Computed values

## reaction Ir(EtCp)(cod)(g) + 27/8 HCHO(g) → Ir(s) + 21/8 cyclo[C(CHCH3)CHCHCHCH](g) + 27/8 H2O(g), cod: 1,5-cyclooctadiene
r²SCAN+rVV10//rev-vdW-DF2 results
remark: this method missed its lab check, putting depositions too far uphill
electronic reaction energy: -1.56 eV
reaction free energy with each gas at 1 bar (200 °C): -3.08 eV
reaction free energy with each gas at 1 bar (300 °C): -3.40 eV
reaction free energy with each gas at 1 bar (400 °C): -3.72 eV

## Pca2₁ Hf0.5Zr0.5O2 with 3.12% Gd on cation sites and 1.56% F on anion sites, σ = 0, Zr16Hf15GdO63F SQS (one configuration), homogeneous P reversal through Pbcm, O anions traversing the metal planes
r²SCAN+rVV10 results
remark: 4f levels left out
volume per cation site (at the transition state): 32.95 Å³
calculated band gap (at the transition state): 4.64 eV

## Ru(0001) (clean surface), C atom (bonded to 3 H and C; C-C 1.51 Å) of intact adsorbed Si(OEt)4, surface coverage 0.99 nm⁻²
r²SCAN ΔSCF on r²SCAN+rVV10 geometries results
remark: its lab check passed, but had no case like this; a charge-transfer final state, so the main line may lie higher
core-level C 1s binding energy (from the Fermi level, calibrated to one measured line): 286.80 eV

## clean (001) surface of C54-TiSi2, tetrakis(dimethylamido)hafnium adsorbed on a full inhibitor layer of bis(dimethylamino)dimethylsilane (bound by SiMe2(NMe2)2 → SiC4H12N* + C2H6N*; 1.3 per nm²), 1.57 nm² supercell, gas pressure 10 Pa
transition-state theory on optB88-vdW//r²SCAN+rVV10 results
remark: not checked against measurements; the slab has a lower form; with estimated vibrations
log10 of the equilibrium fractional coverage by the intact molecule, ignoring reactions (250 °C): -7.6